With r2SCAN+rVV10, we obtain for the reaction SiH3CH3(g) → SiH3* + CH3* (dissociative adsorption) at two bonded surface atoms (bare Ge and bare Ge) on hydrogen-passivated germanium (110) surface outside the reaction site (1.36 nm² cell) a R(Si-Ge) in the transition-state geometry, new bond of 3.00 angstrom, a R(C-Ge) in the transition-state geometry, new bond of 2.19 angstrom, a d(Si–C) at the TS (bond cleaved) of 2.29 angstrom and a lower bound on the TS imaginary frequency of 284 cm^-1.

Calculations on the reaction SiHCl3(g) → SiHCl2* + Cl* (dissociative adsorption; SiHCl2 goes to the Ge atom and Cl to the Si atom) at two bonded surface atoms (bare Si and bare Ge) on hydrogen-passivated silicon (110) surface outside the reaction site (1.25 nm² cell) with r2SCAN+rVV10 yield a R(Si-Ge) in the transition-state geometry, new bond of 2.97 angstrom, a R(Cl-Si) in the transition-state geometry, new bond of 2.37 angstrom, a d(Si–Cl) at the TS (bond cleaved) of 2.21 angstrom and a lower bound on the TS imaginary frequency of 90 cm^-1.